DFT results

We ran SOGGA on Ba2Sr3SnS6 (C2) and found that its E_form is -1.8 eV/atom.
When Al₆Zn₃La₂ (P-62m, No. 189) is calculated with DFT (PBEsol), the computed electronic band gap is 0.0 eV.
We ran r2SCAN meta-GGA on the (100) surface plane of Ni₄Co₄Mn (I4/mmm, No. 139) (thickness t = 14.8 Å) and found that its net spin moment is 1.5 Bohr magnetons per atom.
We ran DFT-LDA on the (100) surface plane of PdSrSb (I4₁md, No. 109) (thickness t = 6.7 Å) and found that its work function Φ is 3.7 eV.
We ran DFT (PBEsol) on Cd substituting for Cu (next to 8 Au and 4 Zn) in Au4Cu3Zn (C2/m) (1 in 12) and found that its energy of substitution is 0.1 eV.
We ran r2SCAN meta-GGA on Al₄TaTi (Cmcm, No. 63) and found that its density of states N(E) averaged over approximately EF ± 0.4 eV is 0.413 states/eV per atom.
We ran HSE06 hybrid DFT on the (001) surface plane of SnGe (P2₁, No. 4) (H-terminated 15.1 Å slab) and found that its z_max − z_min of the non-H nuclei in the slab is 13.48 Å and its closest contact distance among atoms other than hydrogen is 2.483 Å.
When the (110) surface of TiAuZn2 (F-43m) (11.0 Å film) is calculated with DFT-LDA, the work function Φ is 4.7 eV.
When B on the Zn site (4-fold site) in Zn₂HfO₄ (Imma, orthorhombic) (1 out of 8) is calculated with MACE-MPA-0 (machine-learned potential), the energy of substitution is 1.3 eV.
When a sheet of GeBiGaTe4 (R3m) (2 layers) is calculated with DFT-LDA (remark: doubtful), the work function Φ is 4.9 eV.
When Bi₂MgBa (P4/nmm, No. 129) is calculated with r2SCAN meta-GGA, the computed electronic band gap is 0.0 eV.
When the (110) surface plane of Al₄PdSi (I4₁/amd, No. 141) (thickness t = 6.3 Å) is calculated with r2SCAN meta-GGA, the average distance from each atom to its closest neighbor is 2.512 Å, the z_max − z_min of the slab's atomic positions is 4.351 Å and the closest atom–atom distance is 2.481 Å.
We ran BLYP on a (101) film of CaY4Pt5 (about 10 Å thick ({510} on the underlying cubic axes)) and found that its density of states N(E) averaged over approximately EF ± 0.2 eV is 0.544 states/eV per atom.
When the (10-11) surface of Ta2C (P-31m) (10.1 Å film) is calculated with HSE06 hybrid DFT (remark: doubtful: it includes the strain energy of another functional's geometry), the surface energy σ is 3.2 J m⁻².
When AuCuRbCsCl₆ (I-4m2, No. 119) is calculated with DFT (PBEsol), the mixing energy relative to Cs₂CuAuCl₆ and Rb₂CuAuCl₆ in the I4/mmm structure is 0.916 meV per atom.
We ran r2SCAN meta-GGA on a neutral Ca vacancy (4-fold site) in BaCa2Au2 (Cmc21) (30-atom cell) and found that its density of states N(E) averaged over approximately EF ± 0.4 eV is 0.705 states/eV per atom.